r2SCAN+U+rVV10 run on trigonal Cl9 Cs3 Fe2 (#164) finished: mean electron effective mass = 3.50 electron masses
r2SCAN meta-GGA run on orthorhombic Ba2 Mo1 N5 Ta1 (#36) finished: electron density of states mass = 4.0 m_e, effective density of conduction states at 300 K = 2e+20 per cm³, distance to the next conduction band = 0.00 eV, hole mass = 2.1 m_e, hole density of states mass = 3.9 m_e, effective density of valence states at 300 K = 1.9e+20 per cm³
r2SCAN+U run on cubic F12 Mn4 Na3 (#204) finished: site moments (Mn) = 4.08 μB, site moments (F) = 0.04 μB
HSE06 hybrid DFT run on rhombohedral Na4 Sc3 Se8 Tm1 (#166) (remark: 4f levels left out) finished: calculated band gap = 2.30 eV
r2SCAN meta-GGA run on orthorhombic N1 Nb3 Rh1 (#63) finished: mean Bader basin volume (Nb) = 14.2 Å³, mean Bader basin volume (Rh) = 20.6 Å³, mean Bader basin volume (N) = 10.0 Å³
r2SCAN meta-GGA run on monoclinic C3 Hf8 N4 (#12) finished: electrons per atom (filled shells, Hf 5d) = 2.6, band centre from the Fermi level (filled shells, Hf 5d) = -4.01 eV, electrons per atom (filled shells, C 2p) = 3.4, band centre from the Fermi level (filled shells, C 2p) = -3.89 eV, electrons per atom (filled shells, N 2p) = 4.1, band centre from the Fermi level (filled shells, N 2p) = -5.58 eV
r2SCAN meta-GGA run on monoclinic Gd4 O4 Se4 Zr1 (#12) finished: hole mass (at 17° from the normal to the bc plane) = 0.85 m_e, hole mass (along b) = 2.8 m_e, hole mass (at 17° from c) = 5.1 m_e
r2SCAN meta-GGA run on MgAg3Zn (C2/c) finished: quadrupole coupling size (Zn) = 2.36 MHz, highest NQR line (Zn) = 0.689 MHz